Computed values

Task: estimate the DFT (PBE) result for Sb substituting for Te in ZnTe [F-43m] (1 in 16).
Answer: a 6.175 Å, average bond length at the dopant site (4 nearest neighbors) 2.605 Å and ΔV/V (per-atom volumes) -0.222 %

Q: What does r2SCAN meta-GGA give for WGeSi [Cmcm]?
A: The density of states within about 0.2 eV of the Fermi energy is 0.116 states/eV per atom.

Q: What does DFT-LDA give for the point defect V_Sn^0 in orthorhombic Si2GeSn [Pmm2] (+2% biaxial strain in the (001) plane ({001} in the parent tetragonal cell), 32-atom supercell)?
A: The calculated electronic gap between occupied and empty levels is 0.000 eV.

Q: What does DFT-LDA give for a sheet of ZrSn3S8 [P2/m] (2 layers)?
A: The calculated minimum direct energy gap is 0.985 eV.